AgK2AsBr6 [R-3]
functional: r2SCAN+rVV10
energy separation between the two highest valence bands: 0.68 eV

Bi2Se2Cl7 [P4/n]
functional: r2SCAN+rVV10
energy separation between the two highest valence bands: 0.00 eV

norsethite BaMgC2O6 [R-3c]
functional: DFT-r2SCAN
energy separation between the two highest valence bands: 0.00 eV

La2SF4 [P4_2/mnm]
functional: DFT-r2SCAN
energy separation between the two highest valence bands: 0.00 eV